Simulation summary

FePbTeO₆ (P3̄1m) by mBEEF (remark: doubtful: it includes the strain energy of another functional's geometry) -> energy relative to the ordered P312 structure 148.9 meV/atom
AlB₂N₃ (P6₃mc) by LDA -> computed E_gap 3.78 eV
TaMo₂O₈ (P3̄m1) by rev-vdW-DF2 -> reflectance at 589 nm 7.479 %, refractive index at 589 nm 1.749, k at 589 nm 0.070, refractive index at 193 nm 1.635, k at 193 nm 1.171
C₁₄H₄S₁₂ (P1̄), +2% uniaxial deformation along [010] by rVV10 -> computed E_gap 0.96 eV
Cu₂B₂S₃Se (Pc) by HSE06 -> formation enthalpy -0.39 eV per atom
Ag₂ZnSiS₂Te₂ (C2) by HSE12s -> computed E_gap 1.72 eV
LiNbO3-type lithium metatantalate by LDA -> electron effective mass m* 0.93 m_0
Ag2HgSiS2Se2 (Fmm2) by r2SCAN+D3(BJ) -> electron effective mass m* 0.13 m_0
CuAlGaTe₄ (P222) by r2SCAN -> density of states within about 0.2 eV of the Fermi energy 0.499 states/eV per atom
ZrNbO₄ (R3̄m) by r2SCAN -> density of states within about 0.2 eV of the Fermi energy 1.052 states/eV per atom
Mn₂CoPd (P4/mmm) by LDA (remark: doubtful) -> average electron speed at the Fermi level 3.178 10⁵ m/s
Zr₃TiAs₄ (P3m1) by PET-OMAD-S (machine-learned potential) -> average volume per atom 19.1 Å3/atom
FePt₃Zn₂ (P4/mmm) by HSE06 (remark: without LO-TO splitting) -> highest-frequency Γ mode without LO–TO splitting 227 cm-1
K₃MgZn₂Sb₃O₁₂ (C2) by r2SCAN (remark: doubtful: it includes the strain energy of another functional's geometry) -> formation enthalpy -1.71 eV per atom
YInCO (R3̄m) by LDA -> computed E_g^dir 0.446 eV
NpSi3 (P4/mmm), +1.6% biaxial strain in the (001) plane by PET-OMat-S (machine-learned potential) -> E_strain 4.546 meV/atom, average in-plane stress (tensile positive) 2.788 GPa